DFT results

With rev-vdW-DF2, we obtain for ZrH4 (Cmcm) a cell length a of 3.224 Å, a unit-cell edge length b of 10.56 Å, a length of lattice vector c of 5.874 Å, a volumetric mass density of 3.165 g/cm³, an average distance from each atom to its closest neighbor of 1.946 Å and a shortest interatomic distance involving Zr of 1.832 Å.

With r²SCAN, we obtain for WTiHf2Si8 (#21) (+3.38% shear, axes [001] and [100]) a mean density of states in a window of roughly ±0.4 eV centred on EF of 0.285 states/eV per atom.

With PBE+D3(BJ), we obtain for MgSnO2 (#11) ((001) biaxial strain, ε = -1%) a theoretical band-gap energy of 1.63 eV.

With DFT-LDA, we obtain for B2 ZnAu (#221) a mean density of states in a window of roughly ±0.2 eV centred on EF of 0.228 states/eV per atom and a ⟨vF⟩ of 14.91 10⁵ m/s.

With r²SCAN, we obtain for strontium digallide (SrGa2) (#191) (-4.5% [1-100] uniaxial strain, lateral dimensions fixed) a softest optical mode frequency at q = 0 (negative if unstable) of 69.06 cm-1.

With MS2, we obtain for PdCo4Fe5 (#123) a mean density of states in a window of roughly ±0.2 eV centred on EF of 0.514 states/eV per atom, a spin polarization near EF of -48.30 % and a maximum local spin moment of 3.033 μB.

With GGA-PBEsol, we obtain for SrBiO2I (Cmcm) (-1.5% uniaxial strain along [100]) a longest Sr–neighbour distance in the first coordination sphere of 2.457 Å and an average Poisson strain of 0.428 %.

With GGA-PBEsol, we obtain for CuAu2Co (#12) (under 6 GPa) a mean density of states in a window of roughly ±0.2 eV centred on EF of 0.995 states/eV per atom, a spin polarization near EF of -71.63 % and a maximum local spin moment of 1.662 μB.